Calculated properties

r2SCAN meta-GGA predicts that Sr2SbCl (R-3m) has a min. optical phonon freq. at Γ (imag. as negative) of 68.81 cm^-1.
SevenNet-0 (machine-learned potential) predicts that full-Heusler MnRh₂Ti (remark: without LO-TO splitting) has an ω_max(Γ) of 173 cm^-1.
HSE06 hybrid DFT gives Sr₂CoZnO₂Se₂ (P3m1) (uniaxial strain ε = -1.5% along [112̄0]) (remark: not the ground state) a magnetic moment of 0.38 μB per atom.
r2SCAN+rVV10 gives WMo₂STe₅ (Cm) a density ρ of 7.782 g cm⁻³, an avg. NN distance rNN of 2.615 Å, an a-axis lattice constant of 18.05 Å, a b-axis length of 3.476 Å, a unit-cell edge length c of 7.379 Å and an interaxial angle β in the conventional cell of 105.3 degrees.
r2SCAN meta-GGA gives ZrAuCd4 (P6/mmm) a volume per atom of 20.4 Å³ per atom.
r2SCAN meta-GGA predicts that LaIr3Pt2 (P6/mmm) (on the lattice of LaIr3Ni2) has an avg. NN distance rNN of 2.614 Å and a mean distance d_avg of the 6 nearest atoms from the Pt site of 2.528 Å.
MACE-MPA-0 (machine-learned potential) predicts that n = 3 Ruddlesden–Popper Sr₄Ti₃O₁₀ ((110) in-plane biaxial strain of +1.6%) has a volume per atom of 13.3 Å³ per atom.
HSE06 hybrid DFT predicts that LaZnSi (P6₃/mmc) has a calculated E_gap of 0.00 eV.
rVV10 gives InSb₃STe₅ (Pm) a formation energy of -0.18 eV per atom.
r2SCAN meta-GGA predicts that Y₂Ga₃N₅ (Imm2) has an electron effective mass of 0.88 m_e.
HSE06+BSE predicts that PbSiO4 (C2221) has a binding energy of the first direct exciton of 0.876 eV and an EX (lowest bright state) of 2.442 eV.
GGA-PBEsol gives CsGaGeBrCl₅ (P1) a density ρ of 3.038 g cm⁻³, an avg. NN distance rNN of 2.519 Å, an a-axis lattice constant of 6.480 Å, a b-axis length of 6.727 Å, a unit-cell edge length c of 7.612 Å and a mean distance d_avg of the 7 nearest atoms from the Cs site of 3.546 Å.